Calculated properties

compound & space group & case & method & remark & result \\
\hline
a free-standing (011) film of 8 cation layers cut from polar orthorhombic (Pca21) Hf0.5Zr0.5O2 & - & polar axis c, Hf and Zr in alternate planes, with 4 H2O taken up on each face and 1 × (H⁺ taken off on the positive face and H⁺ added on the negative face) per 37 Å² cell & r2SCAN+rVV10 & not checked against measurements & mean Bader charge of H2O bound to no cations (at the polarization's positive face) 0.00 e; mean M–(μ_1-H2O) distance on the P+ side 2.15 Å; average Bader charge of H2O coordinated to 1 cation on the positively polarized surface 0.01 e \\
interstitial F in non-crystalline InGaZnO4 & - & mean over sites, Fermi level at the conduction band minimum, against ½F2 & DFT (r2SCAN) & a learned potential made the glass; not checked against measurements & E_form, charge state -1 -3.15 eV \\
loss of H⁺ from the neutral complex [HfF3(OH)(H2O)2] to give [HfF3(OH)2(H2O)]⁻ in water & - & - & ωB97M-V/SMD//B3LYP-D4 with no outer waters and a literature proton hydration energy & this method missed its lab check; the method's mean absolute error on like measurements is 4.1 log units & pKa (25 °C) 3.8; Δ_rG° at 25 °C 21.9 kJ mol⁻¹ \\
Si(100)-(2×1), with one OH and one H on each dimer, and every OH on the same side of the row & - & band of the antisymmetric C-H stretch of CH2 bonded to C and N (the lower in wavenumber of 2 such; one mode per cell) at the reacting site after the step O-H* + Hf(NEtMe)4 → O-Hf(NEtMe)3* + HNEtMe, 1.2 nm² cell & DFT (PBEsol) & not checked against measurements; the product may have lower forms; rough, from few k-points & in-plane IR intensity per cell (x + y) 38 km/mol \\
AuBa & Pnma, No. 62 & r2SCAN structure, axes b < c < a & r2SCAN + spin-orbit coupling + Boltzmann transport with a constant relaxation time & the same calculation in r2SCAN missed its lab check on Hall coefficients for a constant mean free path; the mean Hall coefficient's sign depends on the scattering that is assumed & low-field ordinary Hall constant at 295 K for a field applied along the a direction (positive if hole-like) 3.51 ×10⁻¹⁰ m³/C; weak-field ordinary Hall coefficient at 295 K with the magnetic field along the b axis -6.00 ×10⁻¹⁰ m³/C; ordinary Hall coefficient R_0 in the low-field limit (T = 295 K, H ∥ c, negative for electrons) 5.47 ×10⁻¹⁰ m³/C; orientationally averaged weak-field ordinary Hall coefficient at 295 K 0.993 ×10⁻¹⁰ m³/C \\
pre-reactive complex for the protonolysis reaction Al(C2H5)3 + N2H4 → Al(NH2NH)(C2H5)2 + C2H6 in the gas phase & - & singlet & ωB97X-D3(BJ) & - & interatomic distance R(Al-C) for the bond cleaved during the reaction 1.99 Å; Mayer bond order of the reaction's scissile Al–C bond 0.98; interatomic distance R(H-N) for the bond cleaved during the reaction 1.01 Å; Mayer bond order of the reaction's scissile H–N bond 0.98; Al–N distance (bond formed in the reaction) 2.08 Å; Mayer bond index of the Al-N bond that the reaction creates 0.53 \\
amorphous In-Ga-Zn-O (In:Ga:Zn = 2:3:1) & - & Ga atom (neighbours O at 1.81, 1.83 and 1.90 Å; H at 1.59 Å; nearest metal Ga at 3.07 Å; 1.59 Å from the defect) at interstitial H (charge -1; as H on metal; nearest metals Ga at 1.6 Å, In at 2.2 Å, Ga at 3.0 Å, Zn at 3.0 Å and Ga at 3.3 Å) & DFT (r2SCAN) & such values missed their lab check; a learned potential made the glass; usually not the lowest form at this charge; includes a lasting rearrangement of the glass & ⁷¹Ga quadrupole coupling constant (C_Q) 12.3 MHz; quadrupolar asymmetry parameter η_Q 0.36 \\
gas-phase ion-pair formation e⁻ + Mo(C4H6)(CO) → Mo(CO)⁻ + 1,3-C4H6⁺ + e⁻ & - & ligand: butadiene & r2SCAN-D4//ωB97X-D3(BJ) & not checked against measurements; the double hybrid and the other functionals disagree; a ground state's spin is unsure & E_th (thermochemical, 0 K) 10.71 eV \\
β-Si3N4(0001) with 6.0 × 10¹⁴ NH2/cm² and 6.0 × 10¹⁴ NH/cm² & - & etch step (*N)2(*NH)SiCl + HF(g) → (*N)2SiClF···*NH2 (HF adding across the Si-N back bond (to *NH)), 1.50 nm² cell & r2SCAN+rVV10 & - & product Si-F bond length (new bond) 1.69 Å; product N-H bond length (new bond) 1.04 Å \\
gas-phase reaction cyclo[C(CH3)CH2CH2CHCHCH] → cyclo[C(CH3)CHCH2CHCHCH] + H & - & - & a collision-limit estimate on CCSD(T)//PBE0-D3(BJ) with Lindemann falloff & not checked against measurements & common logarithm of an upper bound to k in s⁻¹ at 300 °C, N2 bath gas at 100 Pa -12.7 \\
single copper adatom on the (111) surface of rhodium with quarter-monolayer nitrogen coverage & - & - & DFT (PBEsol) & not checked against measurements; the added element's arrangement is assumed & minimum activation energy for surface diffusion by hopping 0.269 eV \\
gas-phase dissociative electron attachment e⁻ + HfCl3(SMe) → HfCl3⁻ + SMe & - & - & ωB97M-V//ωB97X-D3(BJ) & not checked against measurements & E_th (thermochemical, 0 K) 2.52 eV \\